| Crystal | Symmetry | Theory | net spin moment [μ_B/atom] |
|---|---|---|---|
| KAl11O16F2 | No. 166 | DFT-r2SCAN | 0.00 |